Computed values

Formula & Symmetry & Theory & Result & experiment \\
\hline
ZrSi2 & Cmmm & r²SCAN & shear modulus 97.8 GPa; Young's modulus 234 GPa; Poisson ratio 0.20; density 4.81 g/cm³; hydrostatic bulk modulus 128 GPa; universal anisotropy index 0.28 & ZrSi2 (Cmcm): Poisson's ratio = 0.22; ZrSi2 (orthorhombic, Cmcm): Young's modulus = 270 GPa; ZrSi2 (phase not stated): density = 4.88 g/cm³ (orthorhombic) \\
rhombohedral Ag2Pd5 & R-3m & r²SCAN & states at the Fermi level 0.96 per eV per atom & - \\
tetragonal Cs3Ga4In5 & I-4m2 & r²SCAN & energy above hull 0.0 meV/atom; cohesive energy 2.37 eV/atom; density 5.54 g/cm³ & - \\
monoclinic Cl6Cs3Np & C2/m & r2SCAN+rVV10 & magnetisation 0.12 T & - \\